According to LAK with a full core hole on r2SCAN geometries, an O atom (neighbours Ga at 1.85 Å (which has 4 O), Zn at 2.01 Å (4 O), Ga at 2.09 Å (5 O), Zn at 2.21 Å (5 O); 3.75 Å from the defect) at an O vacancy (charge 0; the missing O was bonded to 2 In and 1 Zn; nearest metals In at 1.8 Å, In at 1.8 Å, Zn at 2.9 Å, Zn at 3.4 Å and Ga at 3.6 Å) in am-InGaZnO$_4$ (broadening width 1 eV, energies corrected to reproduce the experimental peak in ZnO) (remark: not checked against measurements; a learned potential made the glass) has a peak cross-section of the O K-edge absorption (1st of 3 peaks) of 1.06 Mb, a peak cross-section of the O K-edge absorption (2nd of 3 peaks) of 0.90 Mb and a peak cross-section of the O K-edge absorption (3rd of 3 peaks) of 0.45 Mb.